ωB97X-D3(BJ) predicts that the gas-phase protolysis GaHF2 + H2 → GaH2F + HF has a Ga-H distance (new bond in the first product) of 1.55 Å, a Ga-H Mayer bond order (new bond in the first product) of 0.96, a Hirshfeld charge on the Ga in the first product of 0.54 e, a H-F distance (new bond in the second product) of 0.93 Å and a H-F Mayer bond order (new bond in the second product) of 0.97.